At the PBEsol level, carbon dioxide (space group P3$_{1}$21, trigonal) shows an energy relative to the P41212 structure of 81.17 meV/atom.